Simulation summary

r²SCAN-L gives V2BiLuO8 (space group I-4) (remark: doubtful) an electron effective mass m* of 2.57 m_e.

GGA-PBEsol predicts that Si2Se3S (space group C2) has an electron effective mass m* of 0.48 m_e.

PBEsol+U gives TiSiO4 (space group Pnc2) an electron effective mass m* of 2.18 m_e.

GGA-PBEsol gives YCd2BiO6 (space group R3) an electron effective mass m* of 0.25 m_e.

HSE predicts that Ag2HgSnS2Se2 (space group C2) has an electron effective mass m* of 0.09 m_e.

GGA-PBEsol gives Mg2Si2P3As (space group C2) an electron effective mass m* of 0.34 m_e.

r²SCAN+rVV10 predicts that PbMg2I6 (space group C2/m) has an electron effective mass m* of 0.53 m_e.

HLE17 predicts that B4PAs2Sb (space group R3m) has an electron effective mass m* of 0.34 m_e.

r²SCAN predicts that NbAlO4 (space group P21/c) (remark: doubtful) has an electron effective mass m* of 0.79 m_e.

GGA-PBEsol predicts that SnSrNaK (space group F-43m) (remark: doubtful) has an electron effective mass m* of 0.24 m_e.

GGA-PBEsol predicts that CsCa2InCl6 (space group R3) has an electron effective mass m* of 0.63 m_e.

mBEEF predicts that AlPOTe2Se (space group P1) has an electron effective mass m* of 0.99 m_e.

mTASK predicts that PbSn2SiO8 (space group C2/m) has an electron effective mass m* of 0.25 m_e.

TASK predicts that PbIn2ZnCl6 (space group R3) has an electron effective mass m* of 0.47 m_e.

r²SCAN predicts that Al3Ga2InP6 (space group P-4m2) (remark: doubtful) has an electron effective mass m* of 0.42 m_e.

mBJ gives AlAsO4 (space group Fd-3m) an electron effective mass m* of 0.43 m_e.